crystal; system; functional; remark; log10(k/s⁻¹) from the adsorbed state at 250 °C
methyl-functionalized amorphous SiO₂ (model of SiOCH) with 2.8 Si-CH₃/nm² and 1.4 OH/nm²; "reaction C-H* + RuO4 → C-(RuO4·H)* at a full inhibitor layer of (dimethylamino)dimethyl(octyl)silane (bound by SiMe2(nOct)(NMe2) + H* → SiC10H23* + C2H7N; 0.7 per nm²), A = 1.45 nm², P = 10 Pa"; transition-state theory on HSE06-D3(BJ)//r2SCAN+rVV10; "not checked against measurements; an unconfirmed saddle; one patch of a glass that a learned potential made; the slab may have a lower form; with estimated vibrations"; 1.8